## In4GaAlSb6 in P3m1
r²SCAN results
remark: doubtful
elastic stiffness c44: 19.94 GPa
ν (Hill average): 0.340
estimated Vickers hardness (empirical correlation): 2.496 GPa
longitudinal wave speed cL in a polycrystal: 3.563 km/s
polycrystalline transverse sound velocity: 1.755 km/s
Debye temperature ΘD from the average sound velocity: 182.6 K

## trigonal Mg2Zn2S3Se in No. 156, -1.6% biaxial strain in the (0001) plane
GGA-PBEsol results
atomic volume: 21 A^3/atom

## orthorhombic AgY2Zn8In in No. 47
r²SCAN results
density of states within about 0.4 eV of the Fermi energy: 0.419 states/eV per atom

## rhombohedral ZnLa2TiO6 in No. 148
r²SCAN results
unit-cell edge length a: 5.629 Å
c: 13.46 Å
ρ_calc: 6.570 g/cm3
nearest-neighbor distance averaged over all atoms: 2.056 Å